oxygen impurity at the (10-12)[1-210] symmetric tilt boundary in hexagonal close-packed ruthenium, solute at the most compressed Ru site of the GB, 1 atom per 0.69 nm²
functional: r²SCAN
remark: this method missed its lab check
segregation energy from an interstitial site in bulk Ru (negative if bound): -0.80 eV